First-principles data

monoclinic HfO2 (space group P2_1/c, no. 14), point defect Ta_i, spin-polarized, total moment 1 μB at charge state +2 and 0 μB at charge state +1 by HSE06 + one-dimensional multiphonon theory (remark: other routes probably dominate; near or past the s-wave limit, so it only shows fast capture; such values missed their lab check badly, and real capture can be far faster) => direct multiphonon capture cross-section at 300 K (electron capture at charge +2) 2e-15 cm², direct multiphonon capture cross-section at 150 K (electron capture at charge +2) 1.5e-15 cm², direct multiphonon capture cross-section at 450 K (electron capture at charge +2) 3.7e-15 cm², direct multiphonon capture coefficient at 300 K (electron capture at charge +2) 1.9e-08 cm³/s, activation energy of the capture cross-section near 300 K (electron capture at charge +2) 0.03 eV